Calculated properties

At the r2SCAN-D4//ωB97X-D3(BJ) level, the PH(OH)⁺ + H + 2e⁻ channel in electron ionization of gaseous PH2(OH) (remark: not checked against measurements) shows a thermochemical threshold energy at 0 K of 11.64 eV. According to PBE0-D3(BJ)//ωB97X-D3(BJ), the gas-phase dissociative electron attachment e⁻ + SiH3Ph → SiH3⁻ + Ph (remark: not checked against measurements) has a thermochemical threshold energy at 0 K of 2.67 eV. At the B2GP-PLYP-D3(BJ)//ωB97X-D3(BJ) level, the reaction WF3(NH2)(g) + e⁻ → WF2(NH2)(g) + F⁻(g) (remark: not checked against measurements; a ground state's spin is unsure) shows a thermochemical threshold energy at 0 K of 1.85 eV. According to PBE0-D3(BJ)//ωB97X-D3(BJ), dissociative electron attachment to gas-phase Ni(OAc)2 forming OAc⁻ and Ni(OAc) (remark: not checked against measurements; a ground state's spin is unsure) has a thermochemical threshold energy at 0 K of 1.07 eV. At the CCSD(T)//ωB97X-D3(BJ) level, the reaction O2CH(g) + e⁻ → HCO(g) + O⁻(g) (parent molecule: the neutral radical of the formato ligand) (remark: not checked against measurements) shows a thermochemical threshold energy at 0 K of 2.73 eV. According to CCSD(T)//ωB97X-D3(BJ), the gas-phase dissociative ionization e⁻ + AlH2(NMe3) → AlH(NMe3)⁺ + H + 2 e⁻ (remark: not checked against measurements) has a thermochemical threshold energy at 0 K of 8.79 eV. At the CCSD(T)//ωB97X-D3(BJ) level, the gas-phase dissociative electron attachment e⁻ + IrOI2 → IrOI⁻ + I (remark: not checked against measurements; some of this molecule's thresholds have a large triples correction; includes a large, rough spin-orbit shift; a ground state's spin is unsure; spin-contaminated) shows a thermochemical threshold energy at 0 K of -0.53 eV. At the B2GP-PLYP-D3(BJ)//ωB97X-D3(BJ) level, the gas-phase dissociative ionization e⁻ + WO2(OH)(OtBu) → WO2(OtBu)⁺ + OH + 2 e⁻ (remark: not checked against measurements) shows a thermochemical threshold energy at 0 K of 13.35 eV. According to r2SCAN-D4//ωB97X-D3(BJ), the reaction CH2F(g) + e⁻ → CHF(g) + H⁻(g) (remark: not checked against measurements) has a thermochemical threshold energy at 0 K of 3.57 eV. According to CCSD(T)//ωB97X-D3(BJ), the gas-phase ion-pair formation e⁻ + HfF3(NH3) → HfF3⁻ + NH3⁺ + e⁻ (remark: not checked against measurements) has a thermochemical threshold energy at 0 K of 9.70 eV. According to CCSD(T)//ωB97X-D3(BJ), the gas-phase dissociative electron attachment e⁻ + c-C5H10 → C5H9 (SMILES [CH]1CCCC1) + H⁻ (parent molecule: cyclopentane) (remark: not checked against measurements) has a thermochemical threshold energy at 0 K of 3.36 eV. According to CCSD(T)//ωB97X-D3(BJ), the gas-phase dissociative electron attachment e⁻ + SiF3(OMe) → SiF3⁻ + OCH3 (remark: not checked against measurements) has a thermochemical threshold energy at 0 K of 3.10 eV.